Calculated properties

RPBE//rev-vdW-DF2 run on bond scission of adsorbed SiH3OCH3 that gives CH3O* and SiH3* on the Si-terminated (10-12) surface of TaSi2 (remark: not checked against measurements) finished: reaction energy (each species adsorbed separately) = -0.37 eV
optB88-vdW//rev-vdW-DF2 run on loss of one N atom from adsorbed CH2C(C)N to the surface, forming CH2CC* and N*, on Al-terminated Al3Ta(110) (remark: not checked against measurements) finished: reaction energy (each species adsorbed separately) = 0.40 eV
rev-vdW-DF2 run on the reaction AlHI2* → AlI2* + H* on Al/Ni-terminated NiAl(110) (remark: this method puts whole depositions too far uphill) finished: reaction energy (each species adsorbed separately) = -0.12 eV
rev-vdW-DF2//r²SCAN+rVV10 run on clean TiN (100) facet, reaction [CH3O]* + Ru(PhEt)(Et-chd) → [CH3O]Ru(PhEt)* + Et-chd (Ru(PhEt)(Et-chd) = (1-ethyl-1,4-cyclohexadiene)(ethylbenzene)ruthenium) at a full inhibitor layer of trimethoxy(propyl)silane (bound by Si(nPr)(OMe)3 → SiC5H13O2* + CH3O*; 1.7 per nm²), less one molecule per cell,, 1.78 nm² surface unit cell (remark: not checked against measurements; a spectator ligand has slipped on or left its metal) finished: reaction energy (from the separated reactants to the adsorbed products) = 1.49 eV
rev-vdW-DF2//r²SCAN+rVV10 run on amorphous SiO2 film surface with an areal OH density of 4.1/nm², reaction O-H* + Hf(NMe2)4 → O-Hf(NMe2)3* + HNMe2 (Hf(NMe2)4 = tetrakis(dimethylamido)hafnium) at a full inhibitor layer of HCOOH (bound by HCOOH + OH* → CHO2* + H2O; 4.1 per nm²), less one molecule per cell,, 1.45 nm² surface unit cell (remark: not checked against measurements; one patch of a glass that a learned potential made; the slab has a lower form) finished: reaction energy (from the separated reactants to the adsorbed products) = -1.79 eV, reaction energy (from the separated reactants to the separated products) = -1.33 eV
rev-vdW-DF2 run on reaction Ru(hfac)* + H* → Ru* + Hhfac* on Ru(0001), Hhfac: hexafluoroacetylacetone (enol), hfac: hexafluoroacetylacetonate (remark: this method puts whole depositions too far uphill) finished: reaction energy (each species adsorbed separately) = 0.32 eV
optB88-vdW//rev-vdW-DF2 run on the reaction HCHO* → HCO* + H* on Al-terminated γ-TiAl(110) (remark: not checked against measurements) finished: reaction energy (each species adsorbed separately) = 0.04 eV
ωB97M-V//r²SCAN+rVV10 run on amorphous Si3N4 with 4.3 NH2 and 4.3 NH per 100 Å² of surface, reaction N-H* + RuCpEt(CO)2 → N-RuEt(CO)2* + CpH (RuCpEt(CO)2 = dicarbonyl(cyclopentadienyl)(ethyl)ruthenium) at a full inhibitor layer of acetylacetone (enol) (bound by Hacac + NH2* → C5H7O2* + NH3; 3.4 per nm²), less one molecule per cell,, 1.16 nm² surface unit cell (remark: not checked against measurements; its edge-sharing tetrahedra may be unusually reactive; one patch of a glass that a learned potential made; the slab has a lower form) finished: reaction energy (from the separated reactants to the adsorbed products) = 1.33 eV